DFT results

hydroxylated monoclinic HfO2(001), with 7.6 bridging OH per nm², then modified (OH replaced by Cl: 0.9 per nm²), recoil ejection of HfCl from the surface, outward-normal kick to the whole HfCl group incl. shared ligands, 5 Hf-O and 1 Cl-Hf bonds to the surface, Hf 1.80 Å below the highest atom, 1.06 nm² cell, 0 K, one trajectory, 18.21 eV recoil, departing fragment = kicked atoms plus ligands that stayed on them, minus any that broke away by r2SCAN molecular dynamics (remark: may be off, as the trajectory didn't conserve energy well) => rise of the departing fragment (at 140.8 fs) 3.51 Å, rise of the departing fragment (at 172.3 fs) 4.00 Å, rise of the departing fragment (at 205.3 fs) 4.51 Å, rise of the departing fragment (at 242.83 fs) 5.01 Å, rise of the departing fragment (at 283.3 fs) 5.52 Å, rise of the departing fragment (at 322.3 fs) 6.00 Å
initially clean Al(110) surface with O at a coverage of 1.1 × 10¹⁴ cm⁻², recoil ejection of AlO from the surface, collective kick of the AlO unit (shared ligands in) along the surface normal, outward, 6 Al–Al and 2 O–Al bonds to the surface, Al at −0.43 Å relative to the highest atom, 0.90 nm² cell, 0 K, one 6.105 eV trajectory, departing species = kicked atoms with ligands that went along, minus any shed by r2SCAN molecular dynamics => rise of the departing fragment (at 103.42 fs) 3.51 Å, rise of the departing fragment (at 127.47 fs) 4.01 Å, rise of the departing fragment (at 186.27 fs) 4.51 Å
non-crystalline InGaZnO₄ with OH, rearranged, then with added HCl at an areal density of 1.7 nm⁻², recoil ejection of GaCl from the surface, outward normal recoil of the entire GaCl group, E = 9.045 eV (3 Ga-O bonds to the substrate, Ga depth 1.71 Å from the topmost atom), 1.16 nm² lateral cell, 0 K, 1 trajectory, ejected fragment = kicked atoms + ligands carried along − any that split off by r2SCAN molecular dynamics (remark: may be off, as the trajectory didn't conserve energy well; a learned potential made the glass) => rise of the departing fragment (at 13.3 fs) 0.53 Å, rise of the departing fragment (at 26.8 fs) 1.00 Å, rise of the departing fragment (at 44.8 fs) 1.51 Å, rise of the departing fragment (at 68.8 fs) 2.02 Å, rise of the departing fragment (at 100.3 fs) 2.51 Å, rise of the departing fragment (at 139.3 fs) 3.02 Å
(100) silicon substrate, originally bare with buckled dimers in a p(2×2) pattern, that has taken up 6.8 × 10¹⁴ HF/cm², recoil ejection of F from the surface, kick along the outward normal to the F atom, which has 1 F-Si bond to the surface and is outermost, 1.18 nm² cell at 0 K, one trajectory after a recoil of 7.334 eV, the departing fragment being the kicked atoms with any ligands that hung on them, less any that have broken away by r2SCAN molecular dynamics => rise of the departing fragment (at 6.5 fs) 0.53 Å, rise of the departing fragment (at 14.32 fs) 1.06 Å, rise of the departing fragment (at 23.31 fs) 1.52 Å, rise of the departing fragment (at 39.81 fs) 2.03 Å